Calculated properties

According to r2SCAN+rVV10, ZyALD (CpZr(NMe2)3) on clean Cu(100) (0.99 intact molecules per nm²) (remark: this method missed its lab check) has an energy of adsorption, negative when adsorption is favorable of -1.90 eV.

At the HSE06-D3//r2SCAN+rVV10 level, clean amorphous HfO2 with adsorbed PH3 (0.84 intact molecules per nm²) (remark: not checked against measurements; one small patch, and a learned potential made the glass) shows an energy of adsorption, negative when adsorption is favorable of -1.20 eV.

At the HSE06-D3//r2SCAN+rVV10 level, C2H4 on the GaN(0001) surface with 3/4 ML NH2 and 1/4 ML NH3 on the top Ga atoms (0.95 intact molecules per nm²) (remark: not checked against measurements; the slab has an unscreened polarization field) shows an energy of adsorption, negative when adsorption is favorable of -0.24 eV.

At the r2SCAN+rVV10//rev-vdW-DF2 level, Si2Cl6* on Si-terminated Mo3Si(110) precovered with 8.9 Si*/nm² (slab cell with a surface area of 1.35 nm²) (remark: the same calculation in rev-vdW-DF2 missed its lab check on clean surfaces) shows an E_ad (negative = bound) of -0.61 eV.

At the RPBE level, N adatom on a bare IrO2(110) slab (surface concentration 0.83E14 cm-2) (remark: the same calculation in r2SCAN+rVV10 missed its lab check; the thin slab distorts; at best metastable, as a reacted form is lower in r2SCAN+rVV10; a bond of the surface opens) shows an energy of adsorption, negative when adsorption is favorable of -3.80 eV and an adsorption energy referenced to half a gas-phase N2 molecule of 1.26 eV.

At the rev-vdW-DF2 level, Ti(N(CH3)2)2Cl2 adsorbed on Al-terminated Al3Ti(110) precovered with 8.6 C per nm² (slab cell with a surface area of 1.4 nm²) (remark: this method missed its lab check on clean surfaces; the surface itself rearranges; the layer rearranges into a lower form than its reference; it may split as it lands; the layer has a lower arrangement that the search missed; may include a further rebuilding of the surface) shows an E_ad (negative = bound) of -3.55 eV and an adsorption energy penalty vs. the clean surface (positive = weaker binding) of -1.38 eV.

According to rev-vdW-DF2//r2SCAN+rVV10, aniline adsorbed on bare 4H-SiC(11-20) (0.93 intact molecules per nm²) (remark: the same calculation in r2SCAN+rVV10 missed its lab check) has an energy of adsorption, negative when adsorption is favorable of -4.39 eV.

According to rev-vdW-DF2, SiH2I2 adsorbed on Si-terminated MnP-type RhSi(011) (axes b < a < c) precovered with 4.4 CH2CHCH2 per nm² (slab cell with a surface area of 1.58 nm²) (remark: this method missed its lab check on clean surfaces) has an E_ad (negative = bound) of -0.48 eV.